DFT results

PBEsol (partly with r²SCAN force constants) + T-matrix and Boltzmann transport predicts that an iron interstitial in AlSb (charge q = 0, 2S = 2, n_def = 1×10²⁰ cm⁻³, T = 300 K, BTE-RTA) (remark: the same calculation in r2SCAN missed its lab check; leaves out scattering by the defect's spin or reorientation) has a phonon frequency f_50 at 50% of the accumulated κph of 1.1 THz and a phonon mean free path at 50% cumulative thermal conductivity of 490 nm.
r²SCAN + T-matrix and Boltzmann transport gives Na on C's site in 4H-SiC [P63mc] (4H polytype, hexagonal (h) C site, charge +2, 1 unpaired electron, Na relaxed off the site, like an interstitial beside a vacancy, no free-carrier scattering, 1e20 defects/cm³, 300 K, relaxation-time approximation) (remark: this method missed its lab check on dopants that give free carriers; the defect's scattering is probably a little low; leaves out scattering by the defect's spin or reorientation; may not be converged in the phonon mesh) a phonon frequency f_50 at 50% of the accumulated κph of 2.4 THz and a phonon mean free path at 50% cumulative thermal conductivity of 1200 nm.